DFT results

## C10H13Cl2NO4 (P-1)
r²SCAN + SOC results
spin splitting of the valence band: 0.00 meV
α (VB spin splitting): 0.00 eV Å
magnitude of the conduction-band spin splitting: 0.00 meV
conduction band spin splitting parameter α_c: 0.00 eV Å

## LaB2O4F (Pbca)
r²SCAN + SOC results
spin splitting of the valence band: 0.00 meV
α (VB spin splitting): 0.00 eV Å
magnitude of the conduction-band spin splitting: 0.00 meV
conduction band spin splitting parameter α_c: 0.00 eV Å

## YAuOS (P2221)
r²SCAN + SOC results
spin splitting of the valence band: 0.00 meV
α (VB spin splitting): 0.23 eV Å
magnitude of the conduction-band spin splitting: 5 meV
conduction band spin splitting parameter α_c: 0.20 eV Å

## magnesium tantalum niobium oxide (MgTaNbO6) (P21212)
r²SCAN + SOC results
spin splitting of the valence band: 0.00 meV
magnitude of the conduction-band spin splitting: 0.00 meV

## sodium lithium rhodium fluoride (NaLiRhF5) (C2/c)
r²SCAN + SOC results
spin splitting of the valence band: 0.00 meV
α (VB spin splitting): 0.00 eV Å
magnitude of the conduction-band spin splitting: 0.00 meV
conduction band spin splitting parameter α_c: 0.00 eV Å

## BaAgSb (P63/mmc)
r²SCAN + SOC results
spin splitting of the valence band: 0.00 meV
α (VB spin splitting): 0.00 eV Å
magnitude of the conduction-band spin splitting: 0.00 meV
conduction band spin splitting parameter α_c: 0.00 eV Å

## 1T-Sc2CCl2 (P-3m1)
r²SCAN + SOC results
spin splitting of the valence band: 0.00 meV
α (VB spin splitting): 0.00 eV Å
magnitude of the conduction-band spin splitting: 0.00 meV
conduction band spin splitting parameter α_c: 0.00 eV Å

## cesium rubidium hydride (Cs2Rb3H5) (C2/m)
r²SCAN + SOC results
spin splitting of the valence band: 0.00 meV
α (VB spin splitting): 0.00 eV Å
magnitude of the conduction-band spin splitting: 0.00 meV
conduction band spin splitting parameter α_c: 0.00 eV Å

## Rb2NaBO3 (C2)
r²SCAN + SOC results
spin splitting of the valence band: 0.00 meV
magnitude of the conduction-band spin splitting: 0.00 meV

## lithium silver lead bromide (LiAgPb2Br6) (R3)
r²SCAN + SOC results
spin splitting of the valence band: 19 meV
magnitude of the conduction-band spin splitting: 250 meV
conduction band spin splitting parameter α_c: 0.94 eV Å

## BiAsTe3 (P21/m)
r²SCAN + SOC results
spin splitting of the valence band: 0.00 meV
α (VB spin splitting): 0.00 eV Å
magnitude of the conduction-band spin splitting: 0.00 meV
conduction band spin splitting parameter α_c: 0.00 eV Å

## Ba3GeO4 (Pmn21)
r²SCAN + SOC results
spin splitting of the valence band: 0.00 meV
magnitude of the conduction-band spin splitting: 0.00 meV